Computed values

Calculations on a neutral interstitial B atom in PtRh2Zr5 (space group Fmmm) (32-site supercell) with DFT (PBEsol) yield a density of states within about 0.4 eV of the Fermi level of 1.097 states/eV per atom.
With r2SCAN meta-GGA, we obtain for Nb3Pt2Ta3 (space group R32) a lattice constant a of 7.304 Å, a lattice constant c of 8.964 Å, a density of 14.58 g/cm³, a mean distance to the nearest neighbour of 2.651 Å and a shortest distance between two atoms of 2.584 Å.